Calculated properties

Al4Fe3Mn(110) slab (I4/mmm) / PET-MAD, on structures that it relaxed and DFT didn't (remark: on the MnFeAl2 side of (110), next to Mn) / barrier to splitting gaseous CH4 by a learned potential, which relaxed the structures: 0.60 eV / barrier to splitting adsorbed CH4 by a learned potential, which relaxed the structures: 0.70 eV / transition-state energy for splitting CH4 by a learned potential, which relaxed the structures: 0.60 eV
FeScGe(11-21) slab (P-62m) / PET-MAD, on structures that it relaxed and DFT didn't (remark: on the FeGe side of (11−21), with the saddle 0.10 eV below the gas) / barrier to splitting gaseous CH4 by a learned potential, which relaxed the structures: 0.00 eV